Computed values

TaNb₃N₄Br₄ in #156
functional: SCAN
remark: doubtful: it includes the strain energy of another functional's geometry
energy of mixing from NbNBr and TaNBr in the P3m1 structure: -8.937 meV/atom

TaNbN₂Br₂ in #156
functional: SCAN
remark: doubtful: it includes the strain energy of another functional's geometry
energy of mixing from NbNBr and TaNBr in the P3m1 structure: -16.89 meV/atom